Simulation summary

Within r²SCAN, LaRhPtAl5 (No. 44) is found to have an E_form of -0.91 eV/atom.

RuSbO4 (No. 109) was studied in HSE, where its theoretical minimum direct band gap equals 1.92 eV.